[r²SCAN on HSE06 geometries] β-Ga₂O₃, iron–fluorine defect pair (Fe_Ga–F_O), charge +1, spin 5/2, on the O site with 3 Ga at a mean 1.91 Å and the Ga site with 6 O at a mean 2.00 Å, about C1 symmetry, nucleus: F with 2 Ga at 1.92 to 2.20 Å and 1 Fe at 2.19 Å, part of the defect, 2.19 Å from the atom with the most spin (remark: in a test radical the isotropic part was over 25% off the all-electron value): ¹⁹F isotropic hyperfine interaction A_iso = 55.1 MHz, anisotropic ¹⁹F hyperfine constant b (A∥ = a + 2b) = 15.8 MHz